Calculated properties

| formula | symmetry | functional | result |
|---|---|---|---|
| orthorhombic C12H8Br2MnN4 | Pnnm | r2SCAN+rVV10 | average manganese spin moment with its induced spin polarisation included 5 μB |
| triclinic As2 Co1 Cu2 O8 | P-1 | r2SCAN+U | average copper spin moment with its induced spin polarisation included 1 μB; average cobalt spin moment with its induced spin polarisation included 3 μB |
| monoclinic Cr1 O9 Se3 | Cc | r²SCAN | average chromium spin moment with its induced spin polarisation included 2 μB |
| Hf4Fe2Ga5 | P2/m | r²SCAN | average iron spin moment with its induced spin polarisation included 0.83 μB |